First-principles data

Task: estimate the r2SCAN result for SrCoO2 [Pca21].
Answer: largest atomic magnetic moment 2.27 μB, saturation magnetization 0.00 T and energy advantage of parallel spin alignment over the best alternative arrangement -54 meV per magnetic atom

Q: What does r2SCAN give for PrPtPb [F-43m]?
A: The formation enthalpy is -0.9 eV per atom.

Q: What does r²SCAN+rVV10 give for Hg2Sn [No. 225]?
A: The average volume per atom is 27 Å3/atom.

Q: What does r2SCAN give for Cu2RhO2F [P21/m]?
A: The calculated minimum direct band gap is 0.86 eV.

Q: What does r²SCAN+rVV10 give for BiPtO4 [No. 12]?
A: The density is 9.76 g cm⁻³, the energy relative to the most stable decomposition products is 140 meV atom⁻¹ and the E_coh per atom is 4.21 eV per atom.

Task: estimate the HSE06 result for γ-Si3N4 [No. 227].
Answer: calculated band-gap energy 4.8 eV
As measured, it has a band gap of 4.8 eV (c (cubic)).

Task: estimate the r2SCAN result for In2TaO5 [No. 7].
Answer: average volume per atom 14 Å3/atom

Q: What does r2SCAN give for RbBa3Ni2Ir2O12 [No. 187]?
A: The G is 42 GPa and the E-modulus is 111 GPa.

Q: What does r2SCAN give for AlRhZrO5 [No. 9]?
A: The calculated band-gap energy is 1.8 eV.

Q: What does r2SCAN give for Ti4NbAl [P3m1]?
A: The average volume per atom is 17 Å3/atom.

Q: What does r²SCAN+U give for CaSmNiFeO6 [No. 2]?
A: The G is 79 GPa and the E-modulus is 205 GPa.

Task: estimate the G0W0 with spin-orbit coupling result for K2TeSe3 [No. 14].
Answer: calculated band-gap energy 3.1 eV

Q: What does r2SCAN give for SrPdSc2O6 [No. 14]?
A: The net magnetic moment μ is 0.0 Bohr magnetons per atom.

Task: estimate the HSE06 result for ZnNiO2 [No. 141].
Answer: calculated band-gap energy 3.4 eV

Task: estimate the r2SCAN result for Bi2UO6 [No. 164].
Answer: G 54 GPa and E-modulus 145 GPa

Task: estimate the r²SCAN+U result for Ti3Tc2O10 [No. 109].
Answer: density 5.16 g cm⁻³ and energy relative to the most stable decomposition products 10 meV atom⁻¹